Computed values

At the DFT (r2SCAN) level, a neutral V(B) center in cristobalite-type boron arsenate (30-atom supercell, elemental reference states) shows a defect formation enthalpy ΔHf of 10.67 eV.
According to SevenNet-0 (machine-learned potential), a neutral Ga-on-In antisite (next to 3 As and 1 P) in In2Ga2PAs3 (space group R3m) (32-atom cell, from the pure elements) has a defect formation enthalpy ΔHf of -0.34 eV.
According to MACE-MPA-0 (machine-learned potential), a neutral V(Ag) center in cubic Cs2RbAgF6 (space group Fm-3m) (40-atom supercell, elemental reference states) has a defect formation enthalpy ΔHf of 5.88 eV.
At the DFT (PBE) level, a neutral H(i) center in trigonal TiSi5C6 (space group P3m1) (48-atom supercell, elemental reference states) (remark: doubtful: it includes the strain energy of another functional's geometry) shows a defect formation enthalpy ΔHf of 0.75 eV.
According to DFT (r2SCAN), a neutral Sb vacancy in pyrargyrite (Ag3SbS3) (space group R3c) (28-atom cell, from the pure elements) (remark: doubtful: it includes the strain energy of another functional's geometry) has a defect formation enthalpy ΔHf of 3.49 eV.
According to RPBE, a neutral Ga vacancy (next to 4 P) in Ga2AsP (space group P-4m2) (32-atom cell, from the pure elements) (remark: doubtful: it includes the strain energy of another functional's geometry) has a defect formation enthalpy ΔHf of 3.80 eV.
According to DFT (PBE), a neutral In(Sc) center in rhombohedral ScIn2GaO6 (space group R3) (40-atom supercell, elemental reference states) (remark: doubtful: it includes the strain energy of another functional's geometry) has a defect formation enthalpy ΔHf of 4.95 eV.
At the r2SCAN+D3(BJ)-ATM level, a neutral Mo interstitial in Mo3ReS8 (space group Pmm2) (24-atom cell, from the pure elements) shows a defect formation enthalpy ΔHf of 1.83 eV.
According to WC, a neutral O interstitial in ZnSe (space group I-4m2) (under +1.2% of biaxial strain in the (001) plane, 32-atom cell, Se-rich) (remark: doubtful: it includes the strain energy of another functional's geometry) has a defect formation enthalpy ΔHf of 0.06 eV.
At the DFT-LDA level, a neutral Sn(i) center in trigonal SnSi3Ge4 (space group P3m1) (32-atom supercell, elemental reference states) shows a defect formation enthalpy ΔHf of 1.65 eV.
At the DFT (r2SCAN) level, a neutral V(Zr) center (site 2 of 2) in triclinic HfZr2Ti3N6 (space group P1) (36-atom supercell, elemental reference states) shows a defect formation enthalpy ΔHf of 2.34 eV.
According to DFT (PBE), a neutral Ga(i) center in hexagonal Hf5Ga3 (space group P6_3/mcm) (32-atom host supercell, Ga-rich regime) (remark: doubtful: it includes the strain energy of another functional's geometry) has a defect formation enthalpy ΔHf of 0.66 eV.
At the MACE-MPA-0 (machine-learned potential) level, a neutral B vacancy (site 1 of 5) in Lu2AlGaB8 (space group Amm2) (24-atom cell, from the pure elements) shows a defect formation enthalpy ΔHf of 1.57 eV.
According to SevenNet-0 (machine-learned potential), a neutral Zn(i) center in trigonal zinc silicon nitride (space group P3m1) (36-atom supercell, elemental reference states) has a defect formation enthalpy ΔHf of 4.65 eV.
At the DFT (PBEsol) level, a neutral V(N) center (next to 2 Si) in tetragonal ZrSi5N8 (space group I-4) (28-atom supercell, elemental reference states) (remark: doubtful: it includes the strain energy of another functional's geometry) shows a defect formation enthalpy ΔHf of 2.88 eV.
At the PW91 level, a neutral V(S) center (site 3 of 5) in trigonal Zn6S5Se (space group P3m1) (36-atom supercell, elemental reference states) (remark: doubtful: it includes the strain energy of another functional's geometry) shows a defect formation enthalpy ΔHf of 3.23 eV.
At the PBEsol+D3(BJ) level, a neutral V(Te) center (6-fold site) in rhombohedral bismuth(III) telluride (space group R-3m) (in-plane strain: -2.25% biaxial, plane: (0001), cell size: 35 atoms, μ_Bi at the Bi-rich limit) (remark: doubtful: it includes the strain energy of another functional's geometry) shows a defect formation enthalpy ΔHf of 1.86 eV.
At the DFT (PBE) level, a neutral Cl vacancy (next to 4 K and 2 Na) in NaKCl2 (space group P4/mmm) (32-atom cell, from the pure elements) shows a defect formation enthalpy ΔHf of 4.30 eV.
According to PBE+D3, a neutral N vacancy (site 5 of 6) in Ga5InN6 (space group P3m1) (48-atom cell, from the pure elements) (remark: doubtful: it includes the strain energy of another functional's geometry) has a defect formation enthalpy ΔHf of 3.30 eV.
At the DFT (r2SCAN) level, a neutral Nb-on-Ta antisite in TaNbN2 (space group P-6m2) (48-atom cell, from the pure elements) shows a defect formation enthalpy ΔHf of -0.16 eV.
At the DFT (PBE) level, a neutral Zr-on-Al antisite (next to 8 Al, 2 W and 2 Zr) in ZrWAl6 (space group C2/m) (under +1% of biaxial strain in the (001) plane ({101} on the underlying tetragonal axes), 24-atom cell, from the pure elements) (remark: doubtful: it includes the strain energy of another functional's geometry) shows a defect formation enthalpy ΔHf of 0.30 eV.
At the SevenNet-l3i5+D3(BJ) (machine-learned potential) level, a neutral Sn-on-Cd antisite in CdSnO3 (space group C2/m) (30-atom cell, from the pure elements) shows a defect formation enthalpy ΔHf of -0.17 eV.
At the rSCAN level, a neutral As(i) center in monoclinic Sb2AsS2 (space group C2/m) (30-atom supercell, elemental reference states) (remark: doubtful: it includes the strain energy of another functional's geometry) shows a defect formation enthalpy ΔHf of 2.43 eV.
At the DFT-LDA level, a neutral Ga vacancy in zinc-blende GaP (space group F-43m) (32-atom cell, P-rich) shows a defect formation enthalpy ΔHf of 3.68 eV.